HfS2 [P-3m1], 1T, uniaxial stress, tensile along [2-1-10], other stress components fully relaxed
functional: r²SCAN+rVV10
remark: past the first instability in r2SCAN+rVV10
transverse strain (along [01-10], at 25.6% tensile strain): -5.7 %

amorphous indium gallium zinc oxide with an atomic ratio of In:Ga:Zn = 1:1:4, Zn atom (bonded to 4 O; to 5 O without the defect; 2.07 Å from the defect) at an O vacancy with one H 3.4 Å away (charge -1; as H on metal; the missing O was bonded to 1 Ga and 2 Zn; the metals nearest to the vacant site are Zn at 1.6 Å, Zn at 1.7 Å, Zn at 2.1 Å, Zn at 2.2 Å and Zn at 3.3 Å)
functional: LAK on r²SCAN geometries
remark: such values missed their lab check; a learned potential made the glass; it may ionize in a larger cell; metals trap two of the electrons, and in HSE06 such forms are almost never as stable as charge +1; includes a lasting rearrangement of the glass
quadrupole coupling C_Q of ⁶⁷Zn: 33.6 MHz

reaction Ru(dmpd)2* → Ru(dmpd)* + dmpd* on Ru(10-15) precovered with 5.9 CO per nm², 1.69 nm² cell, dmpd: 2,4-dimethylpentadienyl
functional: rev-vdW-DF2
remark: this method missed its lab check on clean surfaces' barriers; a lower path may have been missed; any barrier to entering the layer is left out; DFT didn't follow the whole path
energy of the transition state relative to the gas-phase reactant: -3.37 eV

alpha-quartz SiO2, complex formed by Hf replacing Si and the O self-interstitial, ground-state configuration in each charge state
functional: DD-r²SCAN
remark: not checked against measurements
lowest principal value of the elastic dipole (positive if it expands the crystal) (charge 0): 2.4 eV
middle principal value of the elastic dipole (positive if it expands the crystal) (charge 0): 8.2 eV
highest principal value of the elastic dipole (positive if it expands the crystal) (charge 0): 10.7 eV

gas-phase dissociation MgCp(iPr) → Mg(iPr) + Cp
functional: B2GP-PLYP-D3(BJ)//ωB97X-D3(BJ)
remark: not checked against measurements
bond dissociation energy at 0 K: 3.58 eV

AuAl2 [Fm-3m], Ru migration by the vacancy mechanism, on Al's site, paired with a vacancy of Al
functional: optB86b-vdW on r²SCAN geometries
remark: the same calculation in r2SCAN missed its lab check; an upper bound
activation energy of diffusion at a fixed vacancy concentration: 0.67 eV

amorphous gallium zinc oxide with an atomic Ga:Zn ratio of 1:2, Zn atom (bonded to 4 O; 2.44 Å from the defect) at an O vacancy holding one H (charge -1; as H on metal; the missing O was bonded to 1 Ga and 3 Zn; nearest metals Zn at 1.3 Å, Ga at 1.7 Å, Zn at 2.0 Å, Zn at 2.1 Å and Zn at 3.2 Å)
functional: HSE06 on r²SCAN geometries
remark: such values missed their lab check; a learned potential made the glass; it may ionize in a larger cell; metals trap two of the electrons, and in HSE06 such forms are almost never as stable as charge +1; the sign means little, as η is near 1
quadrupole coupling C_Q of ⁶⁷Zn: -30.3 MHz

3C-SiC [F-43m], complex formed by B replacing C and B replacing Si, 3C polytype, charge +1, C3v symmetry, local vibrational mode: the highest of 2, degenerate, in a phonon gap
functional: r2SCAN
remark: may depend on the cell's size and k-points
share of the mode's kinetic energy (on the defect's B nearest to Si): 0.20
share of the mode's kinetic energy (on a nearby C, the higher in share of 2 such): 0.09
share of the mode's kinetic energy (on a nearby C, the lower in share of 2 such): 0.08
share of the mode's kinetic energy (on a Si 1.95 Å from the defect's B): 0.07
share of the mode's kinetic energy (on a Si 1.96 Å from the defect's B): 0.07
share of the mode's kinetic energy (on a C 1.65 Å from the defect's B, the higher in share of 2 such): 0.04

atomic H on the Si-terminated C49-TiSi2(021) surface, axes a < c < b, 1.2 H atoms/nm², most stable site
functional: rev-vdW-DF2
remark: the real surface would probably be partly covered by its own adatoms
vibrational frequency of H in the fixed host (lowest of three modes): 547 cm⁻¹
vibrational frequency of H in the fixed host (middle of three modes): 554 cm⁻¹
vibrational frequency of H in the fixed host (highest of three modes): 1722 cm⁻¹

amorphous In-Ga-Zn oxide (In:Ga:Zn = 1:3:2), In atom (bonded to 4 O; to 5 O without the defect; 2.35 Å from the defect) at an O vacancy holding one H (charge +1; as H on metal; the missing O was bonded to 2 In, 1 Ga and 1 Zn; nearest metals In at 2.0 Å, Zn at 2.1 Å, In at 2.4 Å, Ga at 3.0 Å and Ga at 3.3 Å)
functional: r2SCAN
remark: not checked against measurements; a learned potential made the glass; without the cell's charged background, about 0.2 eV higher per unit of positive charge; with the core hole its sign may differ
initial-state In 1s binding-energy shift (relative to its element's mean in the defect-free film): 0.16 eV
initial-state In 1s binding-energy shift (relative to the same atom without the defect): 0.41 eV

amorphous indium gallium zinc oxide with an atomic ratio of In:Ga:Zn = 1:1:2, Ga atom (with a share of the trapped electrons; neighbours O at 1.87, 1.89 and 1.94 Å; nearest metal Zn at 2.34 Å; 2.52 Å from the defect) at interstitial H (charge -1; as a hydroxyl; nearest metals Ga at 2.3 Å, Zn at 2.5 Å, Ga at 2.5 Å, Ga at 2.8 Å and Zn at 3.0 Å)
functional: LAK on r²SCAN geometries
remark: such values missed their lab check; a learned potential made the glass; metals trap two of the electrons, and in HSE06 such forms are almost never as stable as charge +1; includes a lasting rearrangement of the glass
quadrupole coupling C_Q of ⁷¹Ga: -23.2 MHz
field-gradient asymmetry η: 0.61

Si–N bond cleavage by H3PO4 together with H3O⁺ in the silicon nitride cluster model Si(NH2)2(OH)-NH2 in aqueous solution, associative reaction path, 1 M etchant as a preformed complex, 3 added explicit waters
functional: r²SCAN-D4/SMD//B3LYP-D4
remark: this method missed its lab check; no saddle was found, so a constrained structure stands in for it
Gibbs energy of the first transition state relative to the separated reactants (Si-O forms, 25 °C): -26.7 kJ/mol

OH-terminated amorphous Ta2O5 (4.7 OH nm⁻²), adsorbed product of the step O-H* + O-AlMe(OiPr)* → (O)2Al(OiPr)* + CH4 (earlier: AlMe2(OiPr) monomer binds at O-H and loses Me as CH4), θ = 0.79 nm⁻²
functional: r²SCAN on r²SCAN+rVV10 geometries
remark: one small patch, and a learned potential made the glass; the surface is metastable, as it has a lower form; the product may have lower forms
shift of the vacuum level by the adsorbate (relative to the adsorbate-free surface): -0.08 eV

GaAs(110) passivated with one OH group on every outermost Ga and one H atom on every outermost As, band of the O-H stretch of OH bonded to Ga (4 modes per cell) at the reacting site before the step O-H* + SiMe3(NMe2) → O-SiMe3* + HNMe2, cell covering 1.4 square nanometres
functional: PBEsol
mean length of the stretching bonds: 0.974 Å

an intermediate of the gas-phase reaction Hf(CH3O)3Cp + SiH(OSiH3)3 → HfH(CH3O)2Cp + Si(OCH3)(OSiH3)3, singlet, with both the old and the new bonds; second reactant: a molecular model of a hydride; surface modeled: silica
functional: r²SCAN-D4//ωB97X-D3(BJ)
remark: not checked against measurements
enthalpy at 298 K relative to the separated reactants: -15.9 kJ/mol

bare Pt(111) surface, C atom (in C6H14NSi; bonded to 3 H and C; one of 4 alike) of reacted SiH3(NiPr2) (split into C6H14NSi (on Pt) and 3 × H (on Pt)), θ = 0.94 nm⁻²
functional: PBEsol ΔSCF on r²SCAN+rVV10 geometries
remark: not checked against measurements; other products may be lower
core-level C 1s binding-energy shift (relative to C bonded to 3 H and C in gaseous SiH3(NiPr2), after adding the adsorbate-free surface's work function): -0.22 eV